DFT results

rVV10 gives As substituting for Te (site 2 of 3) in Sb4Se3Te3 in Cm (1 in 9) a substitution energy of 0.62 eV.

PBEsol predicts that Fe substituting for Cu (6-fold site) in Co3Cu3S8 in R-3m (1 in 6) has a substitution energy of -1.30 eV.

HSE06 predicts that Al incorporated on the Co sublattice (AlCo) in GaCoGe in Pnma (1 of 8 replaced) has a substitution energy of 0.30 eV.

OFR2 gives Si incorporated on the Al sublattice (SiAl) in TaAlC2 in P3m1 (1 of 9 replaced) (remark: doubtful: it includes the strain energy of another functional's geometry) a substitution energy of 0.51 eV.

LAK predicts that Sb incorporated on the Sn sublattice (SbSn) in copper zinc tin selenide (Cu2ZnSnSe4) in I-42m (1 of 4 replaced) (remark: doubtful: it includes the strain energy of another functional's geometry) has a substitution energy of 1.14 eV.

PET-OMat-S (machine-learned potential) predicts that Ga incorporated on the Sn sublattice (GaSn) in SnIn2Ba5 in Fmmm (1 of 4 replaced) has a substitution energy of 1.17 eV.

HSE06 predicts that Si incorporated on the P sublattice (SiP) (next to 4 In) in AlIn2N2P in Pm (1 of 4 replaced) has a substitution energy of 1.88 eV.

MACE-MPA-0 (machine-learned potential) gives Ga incorporated on the Al sublattice (GaAl) (site 1 of 2) in Al2In5Sb7 in Cm (1 of 6 replaced) a substitution energy of -0.03 eV.

HSE06 gives Sn incorporated on the Pb sublattice (SnPb) in NbTiPb2O6 in P4/mmm (1 of 8 replaced) (remark: doubtful: it includes the strain energy of another functional's geometry) a substitution energy of 0.45 eV.

vdW-DF2 predicts that Mn substituting for Cr (14-fold site) in V4MoCr3 in Pmmm (1 in 12) (remark: doubtful: it includes the strain energy of another functional's geometry) has a substitution energy of -0.47 eV.

PET-MAD-S 1.6 (machine-learned potential) predicts that Bi incorporated on the Se sublattice (BiSe) (site 2 of 6) in ordered Hf0.25Zr0.75Se1.5Te0.5 in P3m1 (1 of 18 replaced) (remark: doubtful: it includes the strain energy of another functional's geometry) has a substitution energy of 2.97 eV.

vdW-DF-C09 gives Cd incorporated on the Zn sublattice (CdZn) in ZnNiPd2 in P4/mmm (1 of 8 replaced) (remark: doubtful: it includes the strain energy of another functional's geometry) a substitution energy of 0.91 eV.

r2SCAN+D3(BJ)+SOC gives Te incorporated on the Se sublattice (TeSe) (site 1 of 3) in Sn3TaS4Se4 in Pm (1 of 8 replaced) (remark: doubtful: it includes the strain energy of another functional's geometry) a substitution energy of 0.52 eV.

HSE06 predicts that Ag substituting for Pt (6-fold site) in RbPt2S3 in R-3m (1 in 8) (remark: doubtful: it includes the strain energy of another functional's geometry) has a substitution energy of 3.25 eV.

HSE06 predicts that Nb substituting for Ta (next to 8 Co and 4 Ru) in Ta2Ru3Co3 in P-4m2 (1 in 8) (remark: doubtful: it includes the strain energy of another functional's geometry) has a substitution energy of 0.31 eV.

r²SCAN predicts that Mg incorporated on the Zn sublattice (MgZn) in PbZnBa in P6_3/mmc (1 of 8 replaced) has a substitution energy of 0.03 eV.

PET-MAD-S 1.6 (machine-learned potential) gives Pb incorporated on the Cu sublattice (PbCu) in stannite copper zinc tin sulphide (1 of 10 replaced) a substitution energy of 1.29 eV.

HSE06 gives Ru incorporated on the Si sublattice (RuSi) in chalcopyrite zinc silicon diarsenide in I-42d (1 of 8 replaced) (remark: doubtful: it includes the strain energy of another functional's geometry) a substitution energy of 1.28 eV.

HSE06+D3(BJ) gives As substituting for S (site 1 of 3) in HfSnS3Se in P-1 (1 in 12) (remark: doubtful: it includes the strain energy of another functional's geometry) a substitution energy of 2.42 eV.

PBEsol gives Se incorporated on the S sublattice (SeS) in AgPS in Pnma (1 of 8 replaced) a substitution energy of 0.29 eV.

PET-MAD-S 1.6+D3(BJ) (machine-learned potential) predicts that S substituting for Te (site 6 of 6) in Be2HgZn3Te6 in Cm (1 in 18) has a substitution energy of -0.71 eV.

PET-MAD-S 1.6 (machine-learned potential) gives Sr incorporated on the Pb sublattice (SrPb) in PbThRb2S4 in P2/m (1 of 4 replaced) a substitution energy of -3.66 eV.

r²SCAN predicts that Y incorporated on the Hf sublattice (YHf) (site 3 of 3) in TiHf5C6 in P4/mmm (1 of 20 replaced) has a substitution energy of 2.36 eV.

r²SCAN predicts that Cd substituting for Ga in Na5GaGe2 in P21/m (1 in 4) has a substitution energy of 0.84 eV.

HSE06 gives O substituting for N in Hf4InGaN2 in P-6m2 (1 in 8) (remark: doubtful) a substitution energy of -0.52 eV.

r2SCAN+D3(BJ)-ATM gives S incorporated on the O sublattice (SO) in IrCa4O6 in R-3c (1 of 24 replaced) (remark: doubtful: it includes the strain energy of another functional's geometry) a substitution energy of 2.59 eV.

r2SCAN+rVV10 predicts that In substituting for Pd (4-fold site) in La2Pd3IrSn4 in C222 (1 in 9) (remark: doubtful: it includes the strain energy of another functional's geometry) has a substitution energy of 1.20 eV.

r²SCAN gives Hg incorporated on the Tl sublattice (HgTl) in AlTl2NaF6 in Fm-3m (1 of 8 replaced) a substitution energy of 2.49 eV.

r2SCAN+rVV10 gives Cr incorporated on the vanadium sublattice (Cr(V)) in Ru2VSi in P4/mmm (1 of 8 replaced) a substitution energy of 0.35 eV.

PBEsol predicts that Hf substituting for Zr in Zr2FePt9 in P4/mmm (1 in 4) (remark: not the ground state) has a substitution energy of -0.13 eV.

r²SCAN predicts that Hg incorporated on the Al sublattice (HgAl) in AlCu2Ni in P4/mmm (1 of 8 replaced) has a substitution energy of 1.85 eV.

HSE06 predicts that Fe incorporated on the Pt sublattice (FePt) in Ga8Pt6Ge in R-3 (1 of 12 replaced) has a substitution energy of 2.92 eV.